Computed values

Task: estimate the r2SCAN meta-GGA result for intermetallic MgScAu4Zn2 (space group R3m) (ordering with R3m symmetry, 50% of pairs unlike).
Answer: mean atomic volume 17.1 Å³/atom

Task: estimate the SevenNet-0 (machine-learned potential) result for ScAgZn6 (space group P4/mmm) (remark: doubtful: it relaxed to a cell whose proportions differ from the given one's by over 8%).
Answer: mean atomic volume 16.2 Å³/atom

Task: estimate the HSE06 hybrid DFT result for the indium copper manganese sulfide In2CuMnS4 (space group Amm2).
Answer: net magnetic moment μ 0.54 Bohr magnetons per atom

Task: estimate the DFT (PBEsol) result for IrHgS4 (space group P2/m).
Answer: mean atomic volume 18.9 Å³/atom

Q: What does r2SCAN meta-GGA give for intermetallic Ta2NbMo3 (space group I4/mmm) ((001) plane strained biaxially by -1.5%)?
A: The mean atomic volume is 16.4 Å³/atom.

Q: What does HSE06 hybrid DFT give for intermetallic Ba3La6CoRu2 (space group P-31m)?
A: The calculated band gap is 0.00 eV.

Task: estimate the r²SCAN+D3(BJ) result for the cesium copper arsenide CsCuAs (space group C2/m) (-1.5% biaxial strain parallel to (100), zero out-of-plane strain) (remark: doubtful: the k-mesh, or the interpolation on it, may be too coarse).
Answer: E_strained − E_unstrained 3.203 meV atom⁻¹ and average in-plane stress (σ_xx + σ_yy)/2 (tensile > 0) -1.089 GPa

Task: estimate the PET-MAD-S 1.6+D3(BJ) (machine-learned potential) result for LuGaCl6 (space group C2).
Answer: polycrystalline shear modulus in the Voigt-Reuss-Hill approximation 9.53 GPa, Young's modulus (Voigt–Reuss–Hill average) 24.03 GPa and polycrystalline Poisson's ratio ν (Hill average) 0.260

Task: estimate the M08-HX result for SbIn3S4Te2 (space group Cm).
Answer: calculated smallest direct gap 4.509 eV

Task: estimate the HSE06 hybrid DFT result for TaNb2Ni2Al7 (space group Cm).
Answer: density of states within about 0.4 eV of the Fermi energy 0.376 states/eV per atom

Q: What does rev-vdW-DF2 give for Ti3STe5 (space group P3m1) (+3% biaxial strain parallel to (0001), zero out-of-plane strain)?
A: The density of states within about 0.2 eV of the Fermi energy is 0.550 states/eV per atom, the E_strained − E_unstrained is 14.32 meV atom⁻¹ and the average in-plane stress (σ_xx + σ_yy)/2 (tensile > 0) is 2.937 GPa.

Q: What does r2SCAN meta-GGA give for the cobalt nickel vanadium antimonide CoNiV2Sb4 (space group P-3m1)?
A: The calculated density is 8.059 g/cc, the mean NN distance is 2.586 Å, the a-axis length is 3.754 Å, the unit-cell parameter c is 11.93 Å and the mean Sb-site bond distance (CN = 6) is 2.634 Å.

Task: estimate the PBEsol+DMFT result for Zr2CrAg (space group P4/mmm) (-2% biaxial strain in the (001) plane).
Answer: calculated band gap 0.00 eV

Task: estimate the HSE06 hybrid DFT result for the cesium chromium fluoride Cs2CrF4 (space group I4/mmm) (remark: not the ground state).
Answer: mean atomic volume 20.3 Å³/atom

Measurements on unstrained ZrGeO4 (scheelite, I41/a) find a = 4.871, c = 10.57 Å.
Task: estimate the r2SCAN meta-GGA result for zirconium orthogermanate (ZrGeO4) (space group I4_1/a) ((001) plane strained biaxially by -0.5%).
Answer: a-axis length 4.854 Å, unit-cell parameter c 10.64 Å, calculated density 6.037 g/cc, mean NN distance 1.832 Å, shortest bond length from Zr to its first coordination sphere 2.136 Å and maximum distance from Zr to its first-shell neighbors 2.278 Å

Q: What does HSE06 hybrid DFT give for intermetallic Ag2Cu5 (space group I4/mmm)?
A: The density of states within about 0.2 eV of the Fermi energy is 0.234 states/eV per atom.

Q: What does r²SCAN+rVV10 give for the manganese chromium fluoride MnCrF6 (space group R-3)?
A: The density of states within about 0.2 eV of the Fermi energy is 0.680 states/eV per atom, the spin polarization P close to the Fermi level is 100 % and the largest on-site spin moment is 3.642 μB.

Q: What does HSE06+D3 give for SnPt4S3Se7 (space group P3m1)?
A: The calculated smallest direct gap is 1.165 eV.

Task: estimate the r²SCAN+SOC result for Pt2Ni3Pb4 (space group P3m1) (-0.75% biaxial strain in the (0001) plane).
Answer: mean atomic volume 18.7 Å³/atom

Q: What does EAM (force field) give for intermetallic Ni5Cu7 (space group Cmmm) (remark: without LO-TO splitting)?
A: The top zone-centre optical mode is 298 1/cm.

Task: estimate the SCAN result for the platinum nickel silicide PtNi3Si2 (space group P-6m2).
Answer: mean atomic volume 11.6 Å³/atom

Q: What does DFT-LDA give for the iron tin telluride Fe3SnTe2 (space group P6_3/mmc)?
A: The mean atomic volume is 19.4 Å³/atom.

Task: estimate the HSE06 hybrid DFT result for WPtGe (space group Pnma) (remark: doubtful: the cell's symmetry or starting geometry may have kept it from a lower structure).
Answer: mean atomic volume 15.1 Å³/atom

Q: What does r2SCAN meta-GGA give for intermetallic Rb3K2LiBi2 (space group R-3m)?
A: The electron effective mass is 0.13 m_0.